| formula | system | functional | remark | F 1s BE (vs. E_vac of the adsorbate-free surface, one-point calibration to experiment) [eV] |
|---|---|---|---|---|
| α-cristobalite SiO2(101) with 4.9 single silanols per nm² | F atom (bonded to Nb) of intact adsorbed NbF5, coverage 0.61 per nm² | PBEsol ΔSCF on r²SCAN+rVV10 geometries | its lab check passed, but had no case like this | 692.15 |